Calculated properties

HISS run on substitutional nitrogen (N_O) near the interface in an amorphous HfO2-on-In2O3 stack, both layers amorphous, depth in a-In2O3 = 5.5 Å, relative to interface 1 (remark: one site in one model; shallow levels aren't counted; includes a wider rearrangement of the stack; a more oxidized form may be more stable) finished: thermodynamically stable charge state for all Fermi levels in the gap of amorphous In2O3 = 5 e